Simulation summary

FeReWB₆ (space group Pnma) was studied in r2SCAN, where its spin-spiral energy gain over the lowest collinear state equals 0.0 meV per magnetic atom, its spin-spiral twist rate q equals 0 ° per nm and its deviation from collinearity of the nearest mutually rotated spins in the spin spiral equals 0.00 degrees.
Mo₂GaFeNi₂O₈ (space group Pmma) was studied in r2SCAN+U, where its spin-spiral energy gain over the lowest collinear state equals 4.2 meV per magnetic atom.
AgMnVO4 (space group Pnma) was studied in r2SCAN+U, where its spin-spiral energy gain over the lowest collinear state equals 0.0 meV per magnetic atom, its fraction of the spin-twist energy cost canceled by competing exchange interactions equals 100 %, its deviation from collinearity of the nearest mutually rotated spins in the spin spiral equals 0.00 degrees and its spin-spiral twist rate q equals 0 ° per nm.
Within r2SCAN+U, iron trifluoride (FeF₃) (space group P2₁/m) is found to have a spin-spiral energy gain over the lowest collinear state of 3.1 meV per magnetic atom, a spin-spiral twist rate q of 177 ° per nm, a spin-spiral wavelength λ of 20 Å and a deviation from collinearity of the nearest mutually rotated spins in the spin spiral of 70 degrees.
VMg₄O₅ (space group R3̄m) was studied in r2SCAN, where its spin-spiral energy gain over the lowest collinear state equals 3.0 meV per magnetic atom, its spin-spiral twist rate q equals 404 ° per nm, its spin-spiral wavelength λ equals 9 Å and its deviation from collinearity of the nearest mutually rotated spins in the spin spiral equals 60 degrees.
Within r2SCAN, Ni₁₃Fe₃ (space group P6̄m2) is found to have a spin-spiral energy gain over the lowest collinear state of 0.0 meV per magnetic atom, a fraction of the spin-twist energy cost canceled by competing exchange interactions of 0.00 %, a deviation from collinearity of the nearest mutually rotated spins in the spin spiral of 0.00 degrees and a spin-spiral twist rate q of 0 ° per nm.
Within r2SCAN, V₂CrFeLiCsO₉ (space group P2₁/m) is found to have a spin-spiral energy gain over the lowest collinear state of 1.6 meV per magnetic atom, a spin-spiral twist rate q of 292 ° per nm, a spin-spiral wavelength λ of 12 Å and a deviation from collinearity of the nearest mutually rotated spins in the spin spiral of 84 degrees.
gallium ferrite (FeGaO₃) (space group Cm) was studied in r2SCAN+U, where its spin-spiral energy gain over the lowest collinear state equals 4.3 meV per magnetic atom, its spin-spiral twist rate q equals 481 ° per nm, its spin-spiral wavelength λ equals 7 Å and its deviation from collinearity of the nearest mutually rotated spins in the spin spiral equals 33 degrees.
Within r2SCAN+U+rVV10, MnFe3In4O12 (space group C2/c) is found to have a spin-spiral energy gain over the lowest collinear state of 0.0 meV per magnetic atom, a fraction of the spin-twist energy cost canceled by competing exchange interactions of 25 %, a deviation from collinearity of the nearest mutually rotated spins in the spin spiral of 0.00 degrees and a spin-spiral twist rate q of 0 ° per nm.
Within r2SCAN, Ir₃CoFe₄ (space group Im3̄m) is found to have a spin-spiral energy gain over the lowest collinear state of 0.0 meV per magnetic atom, a spin-spiral twist rate q of 0 ° per nm and a deviation from collinearity of the nearest mutually rotated spins in the spin spiral of 0.00 degrees.
Within r2SCAN+U, copper cobaltite (CuCo₂O₄) (space group I4₁/amd) is found to have a spin-spiral energy gain over the lowest collinear state of 2.0 meV per magnetic atom, a spin-spiral twist rate q of 358 ° per nm, a spin-spiral wavelength λ of 10 Å and a deviation from collinearity of the nearest mutually rotated spins in the spin spiral of 67 degrees.
Within r2SCAN, Ru₄CoMnTa₂ (space group P4/mmm) is found to have a spin-spiral energy gain over the lowest collinear state of 0.0 meV per magnetic atom, a spin-spiral twist rate q of 0 ° per nm, a deviation from collinearity of the nearest mutually rotated spins in the spin spiral of 0.00 degrees and a fraction of the spin-twist energy cost canceled by competing exchange interactions of 60 %.
copper bismuthate (Bi₂CuO₄) (space group P4/ncc) was studied in r2SCAN+U, where its spin-spiral energy gain over the lowest collinear state equals 0.0 meV per magnetic atom, its deviation from collinearity of the nearest mutually rotated spins in the spin spiral equals 0.00 degrees and its spin-spiral twist rate q equals 0 ° per nm.
Within r2SCAN+U, LiCuMgCrO4 (space group P2/m) is found to have a spin-spiral energy gain over the lowest collinear state of 1.4 meV per magnetic atom, a spin-spiral twist rate q of 263 ° per nm, a spin-spiral wavelength λ of 14 Å and a deviation from collinearity of the nearest mutually rotated spins in the spin spiral of 76 degrees.
Within r2SCAN, Heusler GaMnIr₂ is found to have a spin-spiral energy gain over the lowest collinear state of 0.0 meV per magnetic atom, a spin-spiral twist rate q of 0 ° per nm and a deviation from collinearity of the nearest mutually rotated spins in the spin spiral of 0.00 degrees.
Mn4Rh2GaSi (space group P-4m2) was studied in r2SCAN, where its spin-spiral energy gain over the lowest collinear state equals 4.1 meV per magnetic atom, its spin-spiral twist rate q equals 153 ° per nm, its spin-spiral wavelength λ equals 24 Å and its deviation from collinearity of the nearest mutually rotated spins in the spin spiral equals 31 degrees.
Within r2SCAN, YMn4Al8 (space group I4/mmm) is found to have a spin-spiral energy gain over the lowest collinear state of 0.0 meV per magnetic atom, a spin-spiral twist rate q of 0 ° per nm and a deviation from collinearity of the nearest mutually rotated spins in the spin spiral of 0.00 degrees.
Within r2SCAN+U, BiMnTeO6 (space group P21/c) is found to have a spin-spiral energy gain over the lowest collinear state of 0.0 meV per magnetic atom, a deviation from collinearity of the nearest mutually rotated spins in the spin spiral of 0.00 degrees and a spin-spiral twist rate q of 0 ° per nm.
Within r2SCAN, GaCoPt₂ (space group I4/mmm) is found to have a spin-spiral energy gain over the lowest collinear state of 0.0 meV per magnetic atom, a spin-spiral twist rate q of 0 ° per nm, a deviation from collinearity of the nearest mutually rotated spins in the spin spiral of 0.00 degrees and a fraction of the spin-twist energy cost canceled by competing exchange interactions of 75 %.
Within r2SCAN+U, Ca3TiO4 (space group R-3m) is found to have a spin-spiral energy gain over the lowest collinear state of 0.0 meV per magnetic atom, a spin-spiral twist rate q of 0 ° per nm and a deviation from collinearity of the nearest mutually rotated spins in the spin spiral of 0.00 degrees.
Within r2SCAN, Ir2CoGa (space group Fm-3m) is found to have a spin-spiral energy gain over the lowest collinear state of 0.0 meV per magnetic atom, a spin-spiral twist rate q of 0 ° per nm, a deviation from collinearity of the nearest mutually rotated spins in the spin spiral of 0.00 degrees and a fraction of the spin-twist energy cost canceled by competing exchange interactions of 15 %.
Within r2SCAN+U+rVV10, Mo₂Ru₂Sc₂CdCaBa₈O₂₄ (space group Pmm2) is found to have a spin-spiral energy gain over the lowest collinear state of 1.6 meV per magnetic atom, a spin-spiral twist rate q of 161 ° per nm, a spin-spiral wavelength λ of 22 Å and a deviation from collinearity of the nearest mutually rotated spins in the spin spiral of 87 degrees.
MnInAlSe4 (space group I-4) was studied in r2SCAN+rVV10, where its spin-spiral energy gain over the lowest collinear state equals 0.0 meV per magnetic atom, its fraction of the spin-twist energy cost canceled by competing exchange interactions equals 40 %, its deviation from collinearity of the nearest mutually rotated spins in the spin spiral equals 0.00 degrees and its spin-spiral twist rate q equals 0 ° per nm.
NiMnAs (space group Pnma) was studied in r2SCAN, where its spin-spiral energy gain over the lowest collinear state equals 0.0 meV per magnetic atom, its spin-spiral twist rate q equals 0 ° per nm and its deviation from collinearity of the nearest mutually rotated spins in the spin spiral equals 0.00 degrees.